Calculated properties

[r2SCAN+U] LiMnF3 (P-3c1) (remark: the magnetic order is undecided): maximum local magnetic moment = 4.21 μB, magnetic polarization J = 0.00 T, ferromagnetic stabilization energy relative to the lowest competing magnetic order = -2.6 meV per magnetic atom
[DFT-HSE06] ScCrS3 (P6322): maximum local magnetic moment = 2.73 μB, magnetic polarization J = 0.00 T, ferromagnetic stabilization energy relative to the lowest competing magnetic order = -78 meV per magnetic atom